Computed values

rhombohedral Li6UO6 [R-3m] by hybrid DFT (HSE06) -> calculated smallest direct gap 4.117 eV
tetragonal TlHBr2 [I4/mcm], +4.5% shear strain between [110] and [001] by hybrid DFT (HSE06) -> calculated smallest direct gap 3.453 eV, hole mass (harmonic mean over directions) 0.610 m_e, energy relative to the unstrained cell 0.903 meV/atom, shear stress 0.213 GPa
rhombohedral Pb5Se4Te [R3m] by hybrid DFT (HSE06) -> calculated smallest direct gap 2.080 eV
trigonal Ca3Sc3Sn2TaO14 [P321], at 12 GPa by hybrid DFT (HSE06) -> calculated smallest direct gap 4.889 eV, hole mass (harmonic mean over directions) 1.569 m_e
orthorhombic ZnHg3Te4 [Amm2], on the lattice of CdHg3Te4 by hybrid DFT (HSE06) -> calculated smallest direct gap 0.161 eV
WOBr4 [I4] by hybrid DFT (HSE06) -> calculated smallest direct gap 1.797 eV
C36H32O4 [P-1], at 3 GPa by PBEsol0 -> calculated smallest direct gap 4.819 eV
orthorhombic K2TlPO4 [Imm2] by GW (G₀W₀@r2SCAN) -> calculated smallest direct gap 5.839 eV, median energy of the optical transitions 11.83 eV
monoclinic TeAsBr [P2_1/m] by HSE06+D3 -> calculated smallest direct gap 1.139 eV, shear modulus (Hill average) 8.64 GPa, Young's modulus (Hill average) 22.08 GPa, energy relative to the C2/m structure 4.20 meV/atom, Poisson's ratio (Hill average) 0.278
monoclinic MgPbHg6Se8 [Pm] by hybrid DFT (HSE06) -> calculated smallest direct gap 1.201 eV, median energy of the optical transitions 4.233 eV
monoclinic HfSnPt2Se8 [P2/m], -1.5% biaxial strain in the (001) plane by hybrid DFT (HSE06) -> calculated smallest direct gap 1.507 eV
trigonal Rb3Cs3Cd6AsP5 [P31m] by hybrid DFT (HSE06) -> calculated smallest direct gap 0.856 eV
BaMgAg2Ta2O8 [P-3] by B1WC -> calculated smallest direct gap 3.964 eV
chalcopyrite ZnSiAs2 [I-42d], -2.4% biaxial strain in the (110) plane by hybrid DFT (HSE06) -> calculated smallest direct gap 1.500 eV, energy relative to the unstrained cell 13.58 meV/atom, mean in-plane stress, positive in tension -4.117 GPa [measured: unstrained ZnSiAs2 (I-42d): smallest direct gap = 2.12 eV (300 K, reflectance spectra)]
tetragonal CS2 [P4_2/mnm], at 0.5 GPa by r2SCAN+D3(BJ) -> calculated smallest direct gap 3.003 eV
cubic Rb2AgBiBr6 [Fm-3m], +2% uniaxial strain along [111], other dimensions held by HSE06@PBE -> calculated smallest direct gap 3.238 eV